Calculated properties

When the initial uptake of tetrakis(dimethylamido)molybdenum with no inhibitor on disordered RuO2 overlayer on Ru(0001) (3.8 OH per nm², a model of ruthenium's native oxide) versus amorphous SiO2 with 4.1 OH per square nanometre (P_prec = 10 Pa) is calculated with transition-state theory on rev-vdW-DF2//r²SCAN+rVV10 (no better than guessing on published processes) (remark: this method missed its lab check on sticking probabilities; first steps on ideal surfaces, not a film's selectivity; one patch of a glass that a learned potential made; the slab has a lower form; this approach missed its lab check on selectivity; uptake on SiO2 may be too high; uptake on oxidised Ru may be too high), the orders of magnitude in uptake-rate ratio, oxidized Ru over SiO2, at 150 °C is 0.0, the orders of magnitude in uptake-rate ratio, oxidized Ru over SiO2, at 250 °C is 0.0 and the orders of magnitude in uptake-rate ratio, oxidized Ru over SiO2, at 350 °C is 0.0.